Computed values

Q: What does r²SCAN on r²SCAN+rVV10 geometries give for an O atom (in C4H10AlO; bonded to C and Al, and to Ge of the surface) of the adsorbed product of the step AlMe2(OiPr) → AlMe(OiPr)* + Me* on bare Ge(100) p(2×2) surface with tilted dimers (coverage 0.78 per nm²) (remark: the product may have lower forms)?
A: The ground-state q_Bader(O) is -1.37 e, the Bader charge on O in the core-hole state, including the charge of the hole is -0.83 e and the increase in the adsorbate's Bader electron population with the core hole (an overestimate of the charge transfer) is 0.32.

Task: estimate the ωB97X-D3(BJ) result for the abstraction reaction Ta(CH3)3Cl2 + CF3 → Ta(CH2)(CH3)2Cl2 + CHF3 in the gas phase.
Answer: C–H interatomic distance for the bond that reacts in the first reactant 1.10 angstrom, C–H Mayer bond order in the first reactant (reacting bond) 0.93, Hirshfeld charge of Ta in the first reactant 0.68 e and q_Hirshfeld(C) at the reaction site in the first reactant -0.27 e

Q: What does DD-PBE0 on HSE06 geometries give for the Al–Mg complex (Al(Si)–Mg(Si)) in β-Si3N4 (charge 0, spin 1/2, about C1 symmetry, nucleus: N with 3 Si at 1.72 to 1.73 Å, 2.74 Å from the atom with the most spin)?
A: The ¹⁴N isotropic hyperfine coupling constant is 1.42 MHz, the ¹⁴N anisotropic hyperfine constant b (A∥ = a + 2b) is 2.24 MHz, the C_Q(¹⁴N) is -2.17 MHz and the net spin within the atom's Voronoi cell is 0.037 electrons.

Task: estimate the r²SCAN on r²SCAN+rVV10 geometries result for a C atom (in C4H11NSi; bonded to 2 H, N and C; one of 2 alike) of reacted SiH3(NEt2) (split into C4H11NSi (on O and Ru) and 2 × H (on Ru)) on (2×2)-O/Ru(0001) (0.25 ML, hcp hollow) (coverage 0.99 per nm²) (remark: other products may be lower).
Answer: ground-state q_Bader(C) 0.29 e, Bader charge on C in the core-hole state, including the charge of the hole -0.76 e, increase in the adsorbate's Bader electron population with the core hole (an overestimate of the charge transfer) 0.48 and difference between the highest and lowest initial-state C 1s shifts of like atoms 0.12 eV

Q: What does ωB97M-V/SMD//B3LYP-D4 give for the aqueous cleavage of the Hf-O bond of Hf(OH)3-OZr(OH)3 (a cluster model of doped or mixed HfO2) by HF with H3O⁺ (3 further explicit waters, etchant at 1 mol/L, its parts already together, a path on which the metal first binds the new group) (remark: this method missed its lab check; includes the metal's uptake of water; the metal may hold too few waters; forms with a further bridge, which can be much lower, were left out)?
A: The electronic energy of the reactant complex relative to the isolated reactants is -232.7 kJ mol⁻¹ and the electronic energy change from the isolated reactants to transition state 2 (2 transfers of hydrogen) is -223.5 kJ mol⁻¹.

Q: What does optB86b-vdW on r²SCAN geometries give for K diffusion by exchange with a vacancy in niobium nitride (Nb4N3) [I4/mmm] (on Nb's site, paired with a vacancy of Nb) (remark: the same calculation in r2SCAN missed its lab check)?
A: The E_a for diffusion at constant c_v is 3.38 eV.

Task: estimate the ωB97M-V/SMD//B3LYP-D4 result for the first transition state in the aqueous cleavage of the Si-N bond of Si(OSiH3)2(NH2)-NHSiH3 (a cluster model of silicon oxynitride) by water (helped by NH3) (3 further explicit waters, etchant at 1 mol/L, associative path; at this point: Si-O forms and H transfer).
Answer: WBI of the Si–N bond to the leaving group 0.76, intrinsic atomic orbital (IAO) charge on the Si center 1.76 e, q_IAO(leaving N) -1.17 e and WBI of the forming Si–O bond 0.41

Q: What does HISS + one-dimensional multiphonon theory with HSE06 coupling give for Co on Ti's site in anatase TiO2 [I41/amd] (net spin 4 μB at charge -1 and 3 μB at charge -2) (remark: such values missed their lab check badly, and real capture can be far faster)?
A: The electron capture cross-section σ_n at 300 K via direct multiphonon emission, defect charge q = -1 before capture is 1.5e-17 cm².

Q: What does HSE06 on r²SCAN geometries give for an O atom (bonded to 3 Ga and 1 Zn; 2.95 Å from the defect) at an O vacancy holding one H (charge -1; as H on metal; the missing O was bonded to 3 Ga; nearest metals Ga at 1.9 Å, Ga at 2.0 Å, Ga at 2.5 Å, Ga at 2.9 Å and Zn at 3.0 Å) in amorphous Ga-Zn-O with Ga:Zn = 5:1 (remark: such values missed their lab check; a learned potential made the glass; metals trap two of the electrons; includes a lasting rearrangement of the glass)?
A: The nuclear quadrupole coupling constant C_Q of ¹⁷O is 3.54 MHz.

Task: estimate the r2SCAN result for an O atom (bonded to 3 In and 1 Zn; 2.90 Å from the defect) at an O vacancy holding one H (charge -1; as H on metal; the missing O was bonded to 2 In and 1 Ga; nearest metals Ga at 1.9 Å, In at 2.3 Å, In at 2.3 Å, In at 3.3 Å and In at 3.5 Å) in In-Ga-Zn oxide (amorphous, 3:2:1 metal atomic ratio) (remark: not checked against measurements; a learned potential made the glass; it may ionize in a larger cell; metals trap two of the electrons, and in HSE06 such forms are almost never as stable as charge +1; without the cell's charged background, about 0.2 eV higher per unit of positive charge; with the core hole its sign may differ).
Answer: O 1s binding energy shift without final-state effects, relative to the O average in the defect-free film -0.33 eV and O 1s binding energy shift without final-state effects, relative to the same atom in the absence of the defect 0.10 eV

Q: What does harmonic transition-state theory on RPBE//rev-vdW-DF2 give for the reaction MoH2Cp2* → MoH2(cyclo[CCHCHCHCH])(Cp)* + H* on Mo(110) precovered with 4.6 NH per nm² (1.75 nm² cell) (remark: an adsorbate's ring lies on the surface, and has nearly left its metal; the barrier may be too high, as the path starts above the reactants' lowest state; may be too fast, as any rise to the separated fragments isn't counted)?
A: The 200 °C forward rate constant, log10(k/s⁻¹) is 0.8, the 300 °C forward rate constant, log10(k/s⁻¹) is 3.0 and the 400 °C forward rate constant, log10(k/s⁻¹) is 4.6.

Q: What does r²SCAN+rVV10 with PBEsol's Born charges and ε∞ give for rutile-phase TiO2 containing 4 Mg and 8 Sb in place of Ti atoms per 12 formula units (lowest arrangement found, stress-free, space group P42/mnm, the ideal rutile cell's axes a ≤ b, single domain at 0 K and fixed strain) (remark: this method missed its lab check; undoped rutile TiO2 comes out much too soft)?
A: The isotropic average of the static dielectric tensor is 10.3, the static κ along the a axis is 10.9, the static permittivity ε_b is 10.9 and the static dielectric tensor component ε_cc is 9.04.

Q: What does r²SCAN on HSE06 geometries give for Ru at the Zr position (Ru(Zr)) in monoclinic ZrO2 (charge -1, spin 1/2, about C1 symmetry, nucleus: O with 3 Zr at 2.14 to 2.26 Å and 1 Ru at 2.16 Å, 2.16 Å from the atom with the most spin) (remark: in a test radical the isotropic part was over 25% off the all-electron value)?
A: The a_iso(¹⁷O) is -11.9 MHz and the electron–nuclear dipolar coupling constant T for ¹⁷O (A∥ = A_iso + 2T) is -4.56 MHz.

Q: What does HSE06 on r²SCAN geometries give for a Ga atom (bonded to 5 O; 3.53 Å from the defect) at an O vacancy holding one H (charge -1; as H on metal; the missing O was bonded to 1 In, 1 Ga and 2 Zn; nearest metals Zn at 1.5 Å, Ga at 1.7 Å, Zn at 2.0 Å, In at 2.6 Å and Ga at 3.5 Å) in In-Ga-Zn oxide (amorphous, 1:3:6 metal atomic ratio) (remark: such values missed their lab check; a learned potential made the glass; metals trap two of the electrons, and in HSE06 such forms are almost never as stable as charge +1)?
A: The ⁷¹Ga QCC (C_Q) is 26.3 MHz.

Q: What does rev-vdW-DF2 give for the reaction CoCp(CO)2* → CoCp(CO)* + CO* on Si-terminated CoSi2(111) precovered with 2.0 (Cp) per nm² (1.49 nm² cell) (remark: this method missed its lab check on clean surfaces' barriers; the layer rearranges into a higher form than its reference, and a lower one may exist; the search may have missed a lower arrangement of the layer)?
A: The barrier height from the adsorbed reactant to the transition state is 0.72 eV, the transition-state energy relative to the gas-phase reactant is -0.49 eV and the ΔΔE_TS (covered − clean, each vs. gas phase) is -0.01 eV.

Task: estimate the transition-state theory on rev-vdW-DF2//r²SCAN+rVV10 result for the reaction O-H* + TiCl4 → O-TiCl3* + HCl (first ligand exchange) on TiN(111) with a complete O monolayer in place of the next N and H on 33% of the O sites (0.93 nm² cell) (remark: r2SCAN+rVV10 missed its lab check on barriers; a structure isn't fully relaxed).
Answer: log10 of the gas-surface reaction rate in s⁻¹ per free site at a reactant gas pressure of 1 Torr and 200 °C 4.0, log10 of the gas-surface reaction rate in s⁻¹ per free site at a reactant gas pressure of 1 Torr and 300 °C 3.6, log10 of the gas-surface reaction rate in s⁻¹ per free site at a reactant gas pressure of 1 Torr and 400 °C 3.3, log10 k (s⁻¹) for barrier crossing from the adsorbed state, 100 °C 8.1, log10 k (s⁻¹) for barrier crossing from the adsorbed state, 200 °C 9.3 and log10 k (s⁻¹) for barrier crossing from the adsorbed state, 300 °C 10.1

Task: estimate the LC-ωPBE-D3(BJ)/SMD//B3LYP-D4 result for the aqueous cleavage of the Si-O bond of Si(CH2NH2)(OH)2-OSiH3 (a cluster model of a low-k film or a silane's monolayer) by water (helped by H3PO4) (3 further explicit waters, etchant at 1 mol/L, associative path) (remark: this method missed its lab check).
Answer: Gibbs free energy change from the separated reactants to the product complex at 25 °C -14.5 kJ mol⁻¹

Q: What does RPBE//rev-vdW-DF2 give for SiH3N(CH3)2 adsorbed on Si-terminated tetragonal WSi2(112) precovered with 8.0 Cl per nm² (1.24 nm² cell) (remark: the same calculation in rev-vdW-DF2 missed its lab check on clean surfaces; the surface itself rearranges; the layer has a lower arrangement that the search missed; may include a further rebuilding of the surface)?
A: The adsorption energy E_ads (negative = bound) is 0.27 eV.

Q: What does r2SCAN give for CdTe (F-43m) with Al on 6.25% of the Cd sites (9.0×10²⁰ cm⁻³) (periodic array of neutral dopants, at the undoped r2SCAN+rVV10 lattice) (remark: not checked against measurements)?
A: The spin-orbit correction to the Fermi energy measured from the conduction band minimum of the undoped host with rigid bands at the same electron density is -0.003 eV.

Task: estimate the r²SCAN+rVV10 result for a free-standing Hf0.5Zr0.5O2 slab (parent phase: polar orthorhombic Pca21, orientation: (100), cation layers: 6) (polar axis c, Hf and Zr in alternate planes, 1×2 cell, bare, doped with 2 Nd for Hf and 1 O vacancy per 51 Å² cell, dopants in the middle layers) (remark: not checked against measurements; the doped film is only metastable).
Answer: mean change on doping in the bond vectors of cation layer 1, counted from the face with the higher vacuum level before doping 0.21 angstrom, mean change on doping in the bond vectors of cation layer 2, counted from the face with the higher vacuum level before doping 0.54 angstrom, mean change on doping in the bond vectors of cation layer 3, counted from the face with the higher vacuum level before doping 0.54 angstrom, mean change on doping in the bond vectors of cation layer 4, counted from the face with the higher vacuum level before doping 0.15 angstrom, mean change on doping in the bond vectors of cation layer 5, counted from the face with the higher vacuum level before doping 0.05 angstrom and mean change on doping in the bond vectors of cation layer 6, counted from the face with the higher vacuum level before doping 0.03 angstrom

Task: estimate the r²SCAN-D4/SMD//B3LYP-D4 with no outer waters result for the aqueous conversion of [Mn(C6H5O2)(H2O)4]⁺ (octahedral, sextet, ligand bound by 1 phenolic O and 1 phenolic OH, protonated at coordinated phenolic O) to [Mn(C6H5O2)(H2O)3]⁺ (trigonal bipyramidal, sextet, ligand bound by 1 phenolic O and 1 phenolic OH, protonated at coordinated phenolic O) (balanced by liquid water; ligand, in any protonation state: catecholate) (remark: not checked against measurements).
Answer: ΔG° at 25 °C 17.4 kJ mol⁻¹

Q: What does RPBE//rev-vdW-DF2 give for the reaction C2H6* → C2H5* + H* on Mo/Si-terminated tetragonal MoSi2(110)?
A: The transition-state energy relative to the gas-phase reactant is 1.27 eV.

Q: What does HSE06 on r²SCAN geometries give for BAs (F-43m) with 6.25% of the B atoms replaced by Sn (2.3×10²¹ cm⁻³) (periodic array of neutral dopants, at the undoped r2SCAN lattice, no spin-orbit coupling) (remark: this method missed its lab check)?
A: The rigid-band conductivity effective mass of the pure host at the same free-electron density is 0.392 m_e and the unscreened plasma frequency ħω_p (rigid-band model of the undoped host, same electron density) is 2.83 eV.

Q: What does PBEsol ΔSCF on r²SCAN geometries give for the Ta–vacancy complex (Ta(Hf)–V(O)) in hafnium zirconium oxide (HfZrO4) [Pc] (polar orthorhombic phase, Hf and Zr in alternate (001) planes, charge -3, on the O site with 2 Zr at 2.04 to 2.16 Å and 1 Hf at 2.13 Å, atom: Ta with 5 O at 2.07 to 2.49 Å and 1 Zr at 2.79 Å, part of the defect) (remark: such values missed their lab check, which had only other elements; the frozen core may make Ta's shifts 10 to 20% too large)?
A: The Ta 4f core-level shift with respect to Ta_Hf in the +1 charge state is -4.01 eV.